{"formula": "interstitial O near the interface of amorphous HfO2 on amorphous In3GaZn2O8", "case": "5.8 Å into the amorphous In3GaZn2O8 from interface 2, bonded to 1 O at charge +2, bonded to 1 Ga + 2 In + 1 Zn at charge -2", "xc": "hybrid DFT (HSE06)", "remark": "one site in one model; the glass itself may hold the carrier; the defect moves or rebonds away from this site; not converged with the cell's size; this method missed its lab check", "ε(0/-2) − E_VBM, a-In3GaZn2O8 [eV]": 1.61, "Ec − E(0/-2), amorphous In3GaZn2O8 [eV]": 0.65, "ε(0/-2) − E_VBM, a-HfO2 [eV]": 1.80, "Ec − E(0/-2), amorphous HfO2 [eV]": 3.75}
{"formula": "an In vacancy with added H near the interface of amorphous Al2O3 on amorphous In3GaZn2O8", "case": "2.3 Å into the amorphous In3GaZn2O8 from interface 1", "xc": "DFT (r2SCAN)", "remark": "one site in one model; a metastable level in HSE06; the glass itself may hold the carrier; the defect moves or rebonds away from this site; includes a wider rearrangement of the stack; the same calculation in HSE06 missed its lab check", "ε(-1/-2) − E_VBM, a-In3GaZn2O8 [eV]": 0.38}